DFT results

* Si substituting for Ni at the coincidence interface of NiAl(110) with Ta-terminated WC-type TaN(0001), one solute atom per 1.51 nm², matched at 13:20 surface cells, rotated by 16.1°, TaN strained by 1.5% and -0.6%: DFT (PBEsol) (remark: not checked against measurements; an idealized interface, with no sites tried inside the TaN) segregation energy from a substitutional site in bulk NiAl (negative if bound) (most stable site) -1.41 eV
* Si-rich a-SiN:H with 13 at.% H (Si52N56H16 model), reaction Si-N + HF → Si-F + H-N of one molecule with one Si-N bond, at one 1.79 Å bond picked for a low product, with the attacked Si bonded to 3 N and 1 Si, and the leaving N to 3 Si at angles of 111° and 128° to the bond, at the transition state: r2SCAN+rVV10 (remark: the glass is a bond-switching model; the highest of 2 saddles) imaginary wavenumber with the rest of the glass held still 112 cm-1, distance from the attacked Si to the leaving N 1.93 Å, distance from the attacked Si to the molecule's F 2.29 Å, distance from the molecule's F to the transferred H 1.47 Å, distance from the leaving N to the transferred H 1.08 Å